Calculated properties

The complex formed by Zn-site Li and Zn-site Mg in wurtzite zinc oxide (space group No. 186) (charge 0, spin 1/2, about Cs symmetry, nucleus: Zn with 4 O at 1.94 to 2.01 Å, 2.01 Å from the atom with the most spin, mean of 2 alike) was studied in HSE06, where its C_Q(⁶⁷Zn) equals 18.1 MHz, its quadrupole asymmetry parameter equals 0.41, its Voronoi atomic spin population ρ equals 0.007 electrons, its spin-up minus spin-down s occupation in the atom's PAW sphere equals -0.005 electrons, its p-orbital spin population in the atom's PAW sphere equals -0.006 electrons and its d-projected spin magnetization within the atom's PAW sphere equals 0.019 electrons.